DFT results

At the DFT-PBE level, rock-salt TiC [Fm-3m] (remark: without LO-TO splitting) shows a highest zone-center phonon frequency of 513 cm⁻¹.